Calculated properties

## C₁₃H₁₀N₄O₄ in P-1, triclinic
r²SCAN+rVV10 results
volume: 9.7 A^3/atom

## RhMo₄V₅ in P4/mmm, tetragonal
r2SCAN results
small-sphere absorption in water over the 400–700 nm range: 10 μm²/μm³
small-sphere absorption in water over the 700–1350 nm range: 3.0 μm²/μm³